DFT results

At the PBE0-D3(BJ)//ωB97X-D3(BJ) level, gaseous CrOCl⁺ (triplet, cation of: chlorooxochromium) (remark: the singlet is spin-contaminated, so the true gap is probably about twice this; a ground state's spin is unsure) shows a triplet-to-singlet electronic energy change of 0.45 eV. At the PBE0-D3(BJ)//ωB97X-D3(BJ) level, gaseous RuH(PF3)⁺ (triplet, cation of: hydrido(trifluorophosphine)ruthenium) (remark: the singlet is spin-contaminated, so the true gap is probably about twice this) shows a triplet-to-singlet electronic energy change of 0.31 eV. According to B2GP-PLYP-D3(BJ)//ωB97X-D3(BJ), gaseous MoCp(OH)2⁻ (triplet, anion of: (cyclopentadienyl)dihydroxomolybdenum) has a triplet-to-singlet electronic energy change of 0.05 eV. According to ωB97M-V//ωB97X-D3(BJ), gaseous Se(iPr)⁺ (triplet, cation of: isopropylselenium) (remark: the singlet is spin-contaminated, so the true gap is probably about twice this) has a triplet-to-singlet electronic energy change of 0.38 eV.